Simulation summary

D019 Fe<sub>3</sub>Sn in P6<sub>3</sub>/mmc, under uniaxial strain of -0.5% in the [1-100] direction / PBEsol / calculated band gap 0.00 eV
Al<sub>2</sub>GaIn<sub>3</sub>Sb<sub>6</sub> in C2/m / PET-OMat-S (machine-learned potential) (remark: without LO-TO splitting) / highest zone-center phonon frequency 213 cm⁻¹
BaFeO<sub>6</sub>SrTa in F-43m / LDA+U (remark: not the ground state) / net magnetic moment 0.50 μB per atom
Hf<sub>4</sub>S<sub>5</sub>Te<sub>3</sub> in Pm, under uniaxial strain of -0.8% in the [100] direction / SCAN / density of states within about 0.4 eV of the Fermi level 0.123 states/eV per atom
BBrCd<sub>2</sub>ClO<sub>3</sub>Rb in R3 / PBEsol / static dielectric constant 5.9
Ta2TiAlN2 in P4/nmm / PBEsol / volume 12.2 Å³ per atom
LiOTl in R-3m / rev-vdW-DF2 / mean electron effective mass 0.90 electron masses
AtCl<sub>2</sub>Li<sub>3</sub> in Imm2 / PBEsol / mean electron effective mass 0.38 electron masses
Cd<sub>3</sub>SSe<sub>2</sub> in P3m1 / r2SCAN / volume 27.7 Å³ per atom
Fe9ZnCd2 in Cmmm / PBEsol (remark: doubtful) / volume 12.0 Å³ per atom
AlAuCuZr in F-43m / PBEsol / volume 16.4 Å³ per atom
Mo<sub>2</sub>NbW in Ama2 / r2SCAN / density 11.79 g/cm³ / mean distance to the nearest neighbour 2.612 Å / lattice constant a 5.096 Å / lattice constant b 7.197 Å / lattice constant c 7.197 Å / mean distance from Nb to its 14 nearest neighbours 2.959 Å
PSr<sub>2</sub> in I4<sub>1</sub>/amd / optB88-vdW (remark: doubtful: it includes the strain energy of another functional's geometry) / formation energy -0.90 eV per atom
Mg2YZn3 in P4/mmm / optB88-vdW / formation energy -0.20 eV per atom
scheelite-type O<sub>4</sub>VY in I4<sub>1</sub>/a, under uniaxial strain of +1% in the [001] direction / r2SCAN / energy relative to the unstrained cell 0.614 meV/atom / uniaxial stress, positive in tension 1.650 GPa
CaO<sub>4</sub>W in I4<sub>1</sub>/a, under uniaxial strain of +3% in the [001] direction / HSE06+BSE / binding energy of the lowest direct exciton 1.561 eV / energy of the lowest bright exciton 4.647 eV / refractive index at 589 nm with excitons 2.006 [experimental value: unstrained CaO4W (scheelite, I41/a): refractive index 1.92 (at 589 nm, mean index)]